DFT results

| Formula | Case | Theory | Remark | Result |
|---|---|---|---|---|
| Mo(111) slab with a CH3O adsorbate layer | surface cell area 1.2 nm² | RPBE//rev-vdW-DF2 | - | adlayer formation energy per adsorbate at 0.8 nm⁻², from CH4(g), H2O(g) and H2(g) 0.44 eV; adlayer formation energy per adsorbate at 3.3 nm⁻², from CH4(g), H2O(g) and H2(g) 0.40 eV; adlayer formation energy per adsorbate at 5.8 nm⁻², from CH4(g), H2O(g) and H2(g) 0.41 eV; adlayer formation energy per adsorbate at 6.7 nm⁻², from CH4(g), H2O(g) and H2(g) 0.43 eV; adlayer formation energy per adsorbate at 8.3 nm⁻², from CH4(g), H2O(g) and H2(g) 0.55 eV; adlayer formation energy per adsorbate at 10.0 nm⁻², from CH4(g), H2O(g) and H2(g) 0.87 eV |
| an adlayer of RuCp on Ru(0001) | 1.59 nm² cell | optB88-vdW//rev-vdW-DF2 | not checked against measurements; a forced packing, past saturation | E_form per adsorbate (mean, 5.0 nm⁻², reference states Ru(s), CH4(g), H2(g)) 5.72 eV |
| Si-terminated hexagonal MoSi2(10-11) covered with atomic bromine | surface cell area 1.07 nm² | r2SCAN+rVV10//rev-vdW-DF2 | not checked against measurements | mean formation energy per adsorbate at 0.9 per nm², against Br2(g) -2.12 eV; mean formation energy per adsorbate at 2.8 per nm², against Br2(g) -1.93 eV; mean formation energy per adsorbate at 3.7 per nm², against Br2(g) -1.89 eV |
| CH adlayer on Si-terminated TiSi2 (C54) (111) | surface cell area 1.36 nm² | RPBE//rev-vdW-DF2 | not checked against measurements; lies above a mixture of thinner and denser layers in rev-vdW-DF2 | E_f per adsorbate at 6.6 nm⁻² (average, referenced to CH4(g) and H2(g)) 1.67 eV |
| CH2CHCH2 adlayer on the Si-terminated CoSi2 (111) facet | surface cell area 1.12 nm² | r2SCAN+rVV10//rev-vdW-DF2 | not checked against measurements; the surface itself rearranges; the thin slab's top layer has slid | E_f per adsorbate at 4.5 nm⁻² (average, referenced to CH4(g) and H2(g)) 2.85 eV; E_f per adsorbate at 5.4 nm⁻² (average, referenced to CH4(g) and H2(g)) 2.92 eV; E_f per adsorbate at 6.3 nm⁻² (average, referenced to CH4(g) and H2(g)) 2.99 eV; E_f per adsorbate at 8.1 nm⁻² (average, referenced to CH4(g) and H2(g)) 3.18 eV |
| an adlayer of CHC on Ir(111) | 1.03 nm² cell | r2SCAN+rVV10//rev-vdW-DF2 | the surface itself rearranges | E_f per adsorbate at 4.8 nm⁻² (average, referenced to CH4(g) and H2(g)) 2.91 eV; E_f per adsorbate at 5.8 nm⁻² (average, referenced to CH4(g) and H2(g)) 3.02 eV; E_f per adsorbate at 6.8 nm⁻² (average, referenced to CH4(g) and H2(g)) 3.22 eV; E_f per adsorbate at 8.7 nm⁻² (average, referenced to CH4(g) and H2(g)) 3.57 eV |
| (111) facet of NiSi, Ni/Si-terminated, with adsorbed CH3O | surface cell area 1.16 nm² | RPBE//rev-vdW-DF2 | not checked against measurements; the surface itself rearranges; may be far too high, as forms that rebuild the surface were set aside | adlayer formation energy per adsorbate at 11.2 nm⁻², from CH4(g), H2O(g) and H2(g) 1.61 eV |